Simulation summary

## gas-phase ion-pair formation e⁻ + BH2(OiPr) → BH(OiPr)⁺ + H⁻ + e⁻
CCSD(T)//ωB97X-D3(BJ) results
remark: not checked against measurements
thermochemical threshold energy at 0 K: 9.69 eV

## neutral loss of NH2 on electron ionization of gaseous SnCl2(NH2)2 (products: SnCl2(NH2)⁺ + NH2 + 2 e⁻)
r2SCAN-D4//ωB97X-D3(BJ) results
remark: not checked against measurements
thermochemical threshold energy at 0 K: 10.90 eV

## the gas-phase dissociative electron attachment e⁻ + HfHCl2 → HfCl2 + H⁻
r2SCAN-D4//ωB97X-D3(BJ) results
remark: not checked against measurements
thermochemical threshold energy at 0 K: 2.47 eV

## gas-phase dissociative ionization e⁻ + MoCp2(NH2) → MoCp2⁺ + NH2 + 2 e⁻
B2GP-PLYP-D3(BJ)//ωB97X-D3(BJ) results
remark: not checked against measurements
thermochemical threshold energy at 0 K: 8.36 eV

## gas-phase dissociative electron attachment e⁻ + RhCp(PF3) → Rh(PF3) + Cp⁻
B2GP-PLYP-D3(BJ)//ωB97X-D3(BJ) results
remark: not checked against measurements; a ground state's spin is unsure
thermochemical threshold energy at 0 K: 1.31 eV

## gas-phase dissociative ionization e⁻ + AlMe(Me-amd) → AlMe + Me-amd⁺ (rearranged) + 2 e⁻, Me-amd: N,N'-dimethylacetamidinato
PBE0-D3(BJ)//ωB97X-D3(BJ) results
remark: not checked against measurements
thermochemical threshold energy at 0 K: 11.63 eV

## electron-attachment-induced cleavage of vapor-phase CCl2Br2 into neutral CClBr2 and the atomic chlorine anion
r2SCAN-D4//ωB97X-D3(BJ) results
remark: not checked against measurements
thermochemical threshold energy at 0 K: -0.85 eV

## dissociative ionization of gas-phase CHClBrI by electron impact to give CHClBr⁺ + I + 2e⁻
PBE0-D3(BJ)//ωB97X-D3(BJ) results
thermochemical threshold energy at 0 K: 10.05 eV